Computed values

When K2Fe(SO4)2·2H2O in P-1 is calculated with r²SCAN+U, the stiffness coefficient c11 is 98.4 GPa, the stiffness coefficient c12 is 35.5 GPa, the stiffness coefficient c13 is 22.0 GPa, the stiffness coefficient c22 is 49.8 GPa, the stiffness coefficient c23 is 16.0 GPa and the stiffness coefficient c33 is 59.8 GPa.
We ran DFT-r2SCAN on Ti2NiRh in P4/mmm and found that its cell volume per atom is 14.0 A^3/atom.
We ran DFT-HSE06 on Cs2SrNiF6 in Fm-3m and found that its calculated E_g^dir is 6.63 eV.
When Y2NiPt4Ga3 in P-4m2 is calculated with DFT-r2SCAN, the number of electrons in occupied 4d states per Y atom is 1.9, the band center ε_4d − E_F of occupied Y states is -2.91 eV, the number of electrons in occupied 3d states per Ni atom is 8.9, the band center ε_3d − E_F of occupied Ni states is -1.37 eV, the number of electrons in occupied 5d states per Pt atom is 9.0 and the band center ε_5d − E_F of occupied Pt states is -3.84 eV.